According to r2SCAN meta-GGA, an extra Ag atom in amorphous Zr2Al2O7 (charge 0, mean over cells' lowest sites) (remark: a learned potential made the glass; charge or spin leaves the guest in some cells) has a Bader charge of Ag of 0.43 e and a net spin moment of 1 μB.